Simulation summary

GGA-PBEsol run on Ta diffusion along the Rh(111)/Ti-terminated TiN(111) coincidence interface, coincidence-site match of 16:13 surface cells, θ = 13.9°, TiN strain -0.4%, -0.4% (remark: the same calculation in r2SCAN missed its lab check; an idealized interface; metastable, as the host can rebuild around the defect) finished: energy of the pair of substitutional Ta and a vacancy on Rh sites above the most stable state of Ta there = 1.54 eV